RuIr2 (space group Immm), (051) surface; r²SCAN; specific surface energy: 2.92 J/m²
hexagonal PdNdAs(0001) surface (space group P63/mmc); r²SCAN; specific surface energy: 1.36 J/m²
tetragonal SnHo2Te(101) surface (space group I41/amd); r²SCAN; specific surface energy: 0.79 J/m²
orthorhombic Zn3Pt2Y3(010) surface (space group Cmcm); r²SCAN; specific surface energy: 1.01 J/m²
orthorhombic Ta2HfSi6(101) surface (space group C222); r²SCAN; specific surface energy: 2.20 J/m²
CsCl-type uranium antimonide(211) surface; r²SCAN; specific surface energy: 0.69 J/m²
cubic Sc16Mg7PbO32(111) surface (space group P-43m); r²SCAN; specific surface energy: 1.66 J/m²
NbSe3 (space group P21/m), (20-1) surface; r²SCAN+rVV10; specific surface energy: 0.30 J/m²
triclinic Sn7Be8SiAs12P4(001) surface (space group P1); r²SCAN (remark: may be polar); specific surface energy: 0.94 J/m²
BaMg11 (space group I41/amd), (101) surface; r²SCAN; specific surface energy: 0.77 J/m²
ZnBeTe2 (space group P-4m2), (112) surface; r²SCAN; specific surface energy: 0.35 J/m²
beta-Mn-type Al2W3C(321) surface; r²SCAN; specific surface energy: 2.39 J/m²